Formula  Case  Method  Shortest Al-Ni distance from the solute [Å]  Shortest Al-Si distance from the solute [Å]  Atomic volume of the Al solute (Voronoi) [Å3]
Al-for-Ni substitution at the (111) twin interface in MnP-type NiSi  most stable site, one solute atom per 1.14 nm²  DFT (r2SCAN)  2.45  2.50  14.4